Calculated properties

ytterbium cobalt silicide YbCo2Si2 (No. 69) | PBEsol | lattice parameter a: 5.383 Å | b lattice parameter: 5.382 Å | length of lattice vector c: 9.686 Å | ρ_calc: 8.216 g/cc | mean distance to the closest neighbouring atom: 2.384 Å | average nearest-neighbor distance around Co (CN = 4): 2.239 Å
intermetallic Mo2CoRh3Cu2 (No. 21) | r2SCAN+rVV10 | calculated bandgap energy: 0.0 eV
CaHSbZn (No. 160), (11-20) slab, 6.4-Å-thick slab | r²SCAN | ionization energy: 4.5 eV
intermetallic ScZrZn2 (No. 225) | LDA | density of states N(E) averaged over approximately EF ± 0.4 eV: 0.857 states/eV per atom
Cd2SeTe3Zn2 (No. 156), antimony substitutional on tellurium (site 2 of 3), 1-in-12 replacement | r2SCAN+D3(BJ)-ATM | substitution energy: 1.5 eV
intermetallic ScCoPtGa (No. 216), (1 1 0) slab, 8.7-Å-thick slab | PBEsol | surface energy: 1.5 J/m²
titanium niobium germanide TiNbGe (No. 129), (1 0 0) slab, 10.8-Å-thick slab | HSE06 | WF: 3.9 eV
HfO8TaTiZr (No. 3) | optPBE-vdW (remark: doubtful: it includes the strain energy of another functional's geometry) | formation energy referenced to the C222 phases of Hf2TaTiO8 and Zr2TaTiO8: 0.559 meV per atom